Simulation summary

GaAs, pair made of substitutional Se on the As site and H in an interstitial position, charge 0, atom: Se with 3 Ga at 2.49 Å, part of the defect / r²SCAN / ground-state Bader charge of Se -0.71 e